According to TASK on r2SCAN geometries, Tl-doped Ge (Fd-3m, 3.12 at.% substitutional Tl, 1.4×10²¹ cm⁻³) (neutral dopants arranged periodically, fixed undoped r2SCAN cell, without spin-orbit interaction, Ec evaluated at L) (remark: not checked against measurements) has a free holes per dopant of 1.